Calculated properties

crystal  space group  system  functional  result  measured
Pb2TiZrO6  Pmm2, No. 25  -  SevenNet-0 (machine-learned potential)  lowest optical phonon frequency at Γ (imaginary shown as negative) 44.63 1/cm  -
Li3AgO3  P42/mnm  -  LDA+U  lowest optical phonon frequency at Γ (imaginary shown as negative) 83.86 1/cm  -
ordered Cd0.5Zn0.5Se  R3m, No. 160  -  MACE-MPA-0 (machine-learned potential)  lowest optical phonon frequency at Γ (imaginary shown as negative) 39.11 1/cm  -
tetragonal zinc fluoride  -  -  MACE-MPA-0 (machine-learned potential)  lowest optical phonon frequency at Γ (imaginary shown as negative) 79.18 1/cm  -
PbGe11  P3m1, No. 156  -  r²SCAN  lowest optical phonon frequency at Γ (imaginary shown as negative) 28.19 1/cm  -
half-Heusler MgCuSb  F-43m  +0.75% biaxial strain in the (001) plane  PET-MAD-S 1.6 (machine-learned potential)  lowest optical phonon frequency at Γ (imaginary shown as negative) 160.2 1/cm  -
clausthalite (lead selenide)  -  uniaxial strain ∥ [110]: -0.8%  GGA-PBEsol  lowest optical phonon frequency at Γ (imaginary shown as negative) 49.24 1/cm  -
SnSiGe  Cm, No. 8  -  GGA-PBE  lowest optical phonon frequency at Γ (imaginary shown as negative) 59.76 1/cm  -
SnHfSi2O8  Cmmm, No. 65  at the lattice parameters of SnGeSi2O8  GGA-PBE  lowest optical phonon frequency at Γ (imaginary shown as negative) 53.43 1/cm  -
Cu2NBr  P-4m2, No. 115  -  SevenNet-l3i5 (machine-learned potential)  lowest optical phonon frequency at Γ (imaginary shown as negative) 62.96 1/cm  -
SnGeSeTe  R3m  +3% uniaxial strain along [0001]  MACE-MPA-0 (machine-learned potential)  lowest optical phonon frequency at Γ (imaginary shown as negative) 54.23 1/cm  -
B6P3AsSb2  Pm, No. 6  -  SevenNet-0 (machine-learned potential)  lowest optical phonon frequency at Γ (imaginary shown as negative) 82.07 1/cm  -
ordered In0.8Al0.2P  Cm, No. 8  -  PET-MAD-S 1.6 (machine-learned potential)  lowest optical phonon frequency at Γ (imaginary shown as negative) 63.31 1/cm  -
Nb2W3C2N3  Pm, No. 6  -  PET-OMat-S (machine-learned potential)  lowest optical phonon frequency at Γ (imaginary shown as negative) 156.3 1/cm  -
β-lithium aluminide  -  (111)-plane biaxial strain: -1%  GGA-PBEsol  lowest optical phonon frequency at Γ (imaginary shown as negative) 272.0 1/cm  -
Al3PAs2  I-4m2, No. 119  -  PET-MAD-S 1.6 (machine-learned potential)  lowest optical phonon frequency at Γ (imaginary shown as negative) 97.35 1/cm  -
iron(II) bromide (FeBr2)  -  2D form  GGA-PBEsol  lowest optical phonon frequency at Γ (imaginary shown as negative) 92.84 1/cm  -
RuIr3O8  R-3  -  SevenNet-0 (machine-learned potential)  lowest optical phonon frequency at Γ (imaginary shown as negative) 103.3 1/cm  -
CuPt-ordered In2PAs  R3m  -0.5% uniaxial strain along [0001]  r²SCAN  lowest optical phonon frequency at Γ (imaginary shown as negative) 48.89 1/cm  -
cubic perovskite BaMoO3  Pm-3m  -  GGA-PBEsol  lowest optical phonon frequency at Γ (imaginary shown as negative) 138.9 1/cm  -
Ti3NiPd2Ge3  Amm2, No. 38  -  MACE-MPA-0 (machine-learned potential)  lowest optical phonon frequency at Γ (imaginary shown as negative) 87.48 1/cm  -
ordered Mg0.25Zn0.75O  R3m, No. 160  -  GGA-PBEsol  lowest optical phonon frequency at Γ (imaginary shown as negative) 69.06 1/cm  -
ordered Cd0.5Zn0.5S  P3m1, No. 156  uniaxial strain ∥ [0001]: -2.4%  GGA-PBEsol  lowest optical phonon frequency at Γ (imaginary shown as negative) 51.25 1/cm; ⟨ε∞⟩ 6.153  -
ordered In0.25Al0.75  P-6m2, No. 187  at the lattice parameters of CdAl3  WC  lowest optical phonon frequency at Γ (imaginary shown as negative) 46.22 1/cm  -
LaRuSi  P4/nmm, No. 129  -  GGA-PBE  lowest optical phonon frequency at Γ (imaginary shown as negative) 97.28 1/cm  -
Zn4GeSi3N8  P-4, No. 81  -  PET-OMAD-S (machine-learned potential)  lowest optical phonon frequency at Γ (imaginary shown as negative) 140.5 1/cm  -
YAg2  P6/mmm, No. 191  -  MACE-MPA-0 (machine-learned potential)  lowest optical phonon frequency at Γ (imaginary shown as negative) 64.40 1/cm  -
B20 ruthenium monosilicide  -  under biaxial strain of +1.5% in the (001) plane, other dimensions fixed  r²SCAN  lowest optical phonon frequency at Γ (imaginary shown as negative) 162.7 1/cm  -
BaFCl  P4/nmm  -0.5% biaxial strain in the (100) plane  GGA-PBEsol  lowest optical phonon frequency at Γ (imaginary shown as negative) 81.26 1/cm; ⟨ε∞⟩ 3.082; long-wavelength index of refraction (isotropic average) 1.756  unstrained BaFCl (tetragonal, P4/nmm): refractive index = 1.64 (at 589 nm, single index listed)
ordered In0.25Ga0.75Se  P3m1, No. 156  under biaxial strain of -1.5% in the (0001) plane, other dimensions fixed  SevenNet-l3i5+D3(BJ) (machine-learned potential)  lowest optical phonon frequency at Γ (imaginary shown as negative) 18.29 1/cm  -
LuSi2  P6/mmm  +1.5% biaxial strain in the (0001) plane, other dimensions held  GGA-PBE  lowest optical phonon frequency at Γ (imaginary shown as negative) 142.5 1/cm  -
TlNaSn2I6  P4/mmm, No. 123  -  GGA-PBEsol  lowest optical phonon frequency at Γ (imaginary shown as negative) -79.07 1/cm  -